Computed values

## ordered In0.625Al0.375P0.125Sb0.875 [Pmm2, no. 25]
PET-OMAD-S (machine-learned potential) results
V/N: 31.1 Å3/atom

## SrHgS2O8 [R-3]
SevenNet-l3i5 (machine-learned potential) results
elastic modulus C44: 6.50 GPa
Hill-averaged Poisson ratio: 0.395
polycrystalline longitudinal sound velocity: 3.658 km/s
S-wave velocity of the polycrystalline material: 1.526 km/s
Debye temperature from elastic wave velocities: 215.7 K